DFT results

| formula | case | theory | remark | stable defect charge state q from VBM to CBM of Si [e] |
|---|---|---|---|---|
| a Si dangling bond (backed by two O and one Si) with Sb in place of the Si near the interface of SiO2 on Si(110) | 1.4 Å into the amorphous SiO2 from interface 1 | HSE06 | one site in one model; shallow levels aren't counted | 0.00 |
| near-interfacial oxygen vacancy in the HfSiO4/Si(001) system | amorphous HfSiO4 side, 0.4 Å from Si/HfSiO4 interface 1 at the upper Si(001) face, site with 1 Hf and 1 Si as bonded neighbors | HSE06 | one site in one model; shallow levels aren't counted | 0.00 |